formula	space group	theory	formation energy referenced to the P1 phases of Cu2ZnSiTe4 and Cu2ZnSiSe4 [meV per atom]
Cu4Zn2Si2TeSe7	P1	r2SCAN meta-GGA	8.687